First-principles data

## CO2 (Pnma), at 3 GPa
TPSSh results
computed band gap: 8.2 eV

## Mn7Sn (I4/mmm)
PBEsol results
remark: not the ground state; doubtful
computed band gap: 0.0 eV

## HfZr2S4Se2 (P-3m1)
HSEsol results
computed band gap: 1.2 eV

## TiNiSi3 (Cmmm)
HSE06 results
computed band gap: 0.0 eV

## ZrNi2Ge (P63/mmc), (0001) in-plane biaxial strain of +2.4%, no out-of-plane cell relaxation
LDA results
computed band gap: 0.0 eV

## PbCd4S5 (Imm2)
HSE06 results
computed band gap: 2.3 eV

## Ba2LaRuO6 (R-3), +2% axial strain in the [0001] direction
r2SCAN+SOC results
computed band gap: 1.0 eV

## In2AlPAs2 (P3m1), P = 3 GPa
LDA results
computed band gap: 0.4 eV